First-principles data

Formula	System	Functional	Remark	¹⁷O quadrupolar coupling constant C_Q [MHz]
amorphous InGaZnO4	O atom (bonded to 1 In and 3 Ga at 1.87 to 2.38 Å), defect-free, quenched sample 5	LAK on r2SCAN geometries	such values missed their lab check; a learned potential made the glass	2.49